## Pb3Se2Te2Zn (R-3m)
M06-SX results
calculated electronic band gap: 0.63 eV

## GeSe6Sn2, isolated sheet, -1% biaxial strain in its plane
PBEsol+D3(BJ) results
calculated electronic band gap: 0.26 eV

## CsCl-type InRh (Pm-3m), +3% biaxial strain in the (001) plane
HSE results
calculated electronic band gap: 0.00 eV

## LaCaPO (R-3m)
r²SCAN results
calculated electronic band gap: 2.34 eV

## C3OV6 (R3)
HSE results
calculated electronic band gap: 0.00 eV

## BiLuO4 (I41/amd)
HSE results
remark: doubtful: two programs disagree under PBEsol
calculated electronic band gap: 2.46 eV

## Kr (Fm-3m), at 6 GPa
HISS results
calculated electronic band gap: 9.77 eV
measured: Kr (solid) at ambient pressure: band gap 11.6 eV (between occupied and unoccupied single-particle bands)

## AgO2Sr (Cmmm)
HSE results
calculated electronic band gap: 0.00 eV